Computed values

baddeleyite-type hafnium(IV) oxide, W substituting for Hf adjacent to C substituting for O (W_Hf–C_O), charge +1, spin 1/2, on the O site with 4 Hf at a mean 2.20 Å, about C1 symmetry, nucleus: Hf with 6 O at 2.02 to 2.29 Å and 1 C at 2.33 Å, 2.33 Å from the atom with the most spin / HSE06 hybrid DFT (remark: hardly checked against measurements for such a metal; this charge is never the stable one; the isotropic part lacks core polarization) / ¹⁷⁷Hf principal hyperfine coupling constant (smallest in magnitude) 16.8 MHz / principal component of A(¹⁷⁷Hf) with the second-largest magnitude 18.4 MHz / ¹⁷⁷Hf HFC principal value A_ii (greatest in magnitude) 28.0 MHz